PBEsol predicts that MgCu2SiS4 (space group I-42m) has a mean electron effective mass of 0.23 m_e.